Calculated properties

At the PBEsol on HSE06 geometries level, the (La_{Hf} + Y_{Hf}) complex in orthorhombic hafnia (Pca2_1) (charge -1, spin 1/2, about C1 symmetry, nucleus: Y with 7 O at 2.14 to 2.40 Å, part of the defect, 2.23 Å from the atom with the most spin) (remark: this charge is never the stable one; the electron may be partly the host's own) shows a net spin on the atom (in its Voronoi cell) of -0.003 electrons.
At the DD-PBE0 on HSE06 geometries level, C on Si's site next to S on C's site in 4H-SiC (P63mc) (4H polytype, charge +1, spin 1/2, on the hexagonal site of C and the quasi-cubic site of Si, about Cs symmetry, nucleus: Si with 4 C at 1.87 to 1.89 Å, 2.61 Å from the atom with the most spin, mean of 2 alike) shows a net spin on the atom (in its Voronoi cell) of 0.035 electrons.